{"compound": "t-ZrO2", "system": "(110) biaxial strain, ε = +1.5%", "method": "DFT (PBE)", "low-frequency dielectric constant": 185.6, "observed": "unstrained ZrO2 (tetragonal, P42/nmc): static permittivity = 26 (ceramic, 298 K, at 100 kHz)"}
{"compound": "YAlN2", "space_group": "R-3m, rhombohedral", "method": "DFT (LDA)", "atomic volume [Å3/atom]": 11.0}
{"compound": "Ta", "space_group": "Im-3m, cubic", "system": "+2.4% uniaxial deformation along [110]", "method": "DFT (r2SCAN)", "calculated band-gap energy [eV]": 0.00, "observed": "unstrained Ta (Im-3m): band gap = 0 eV (a metal, no gap)"}
{"compound": "PbGe3Te4", "space_group": "Pm, monoclinic", "method": "DFT (r2SCAN)", "remark": "doubtful: it includes the strain energy of another functional's geometry", "formation energy per atom [eV/atom]": -0.12}